Ir2O3 (iridium oxide) (R-3c, No. 167) was studied in DFT-HSE06, where its theoretical smallest valence-to-conduction band separation at the same k-point equals 2.80 eV, its crystal density equals 13.24 g/cc and its E_hull (compound itself excluded from the hull) equals 262 meV/atom. NaSiB3 (R-3m, No. 166) was studied in DFT-HSE06, where its theoretical smallest valence-to-conduction band separation at the same k-point equals 3.56 eV. MgAl2SnAs4 (magnesium aluminum tin arsenide) (I-4, No. 82) was studied in DFT-r2SCAN, where its mean atomic volume equals 25.0 Å³/atom. Within DFT-r2SCAN, intermetallic Y2MgAl (Fm-3m, No. 225) is found to have a mean atomic volume of 25.0 Å³/atom. CsPt8Si8 (P4/m) (temperature: 1600) was studied in PET-MAD, by heating in classical dynamics, where its onset temperature of the first change in average crystal symmetry in MD heating runs using a universal machine-learning potential equals 250 K. Within r²SCAN+rVV10, Ca3Bi4Cr2O19 (calcium bismuth chromium oxide) (R-3, No. 148) is found to have a crystal density of 5.00 g/cc, an E_hull (compound itself excluded from the hull) of 100 meV/atom and a cohesive energy of the solid of 4.56 eV/atom. Ba3CaMgSi2N6 (Cc, No. 9) was studied in DFT-HSE06, where its theoretical smallest valence-to-conduction band separation at the same k-point equals 2.97 eV and its theoretical fundamental gap including spin–orbit effects equals 2.86 eV. CaPb2O2Br2 (Pnma, No. 62) was studied in r²SCAN+rVV10, where its total magnetic moment per atom equals 0.00 Bohr magnetons per atom. Cu16SiB15NSe31 (P1) was studied in r²SCANh, where its mean atomic volume equals 16.7 Å³/atom. Within DFT-r2SCAN, intermetallic Ru2PtZn2Ga4 (I4/mmm, No. 139) is found to have a K0 of 169 GPa. Within r²SCANh, Ca4Sn3(AsS6O24)(AsO4)(SO4)5 (P1) is found to have a mean atomic volume of 14.3 Å³/atom. Within DFT-r2SCAN, the (11-3) surface of ScTi8O6 (scandium titanium oxide) (P2/m, No. 10) is found to have a surface energy σ of 1.54 J/m2.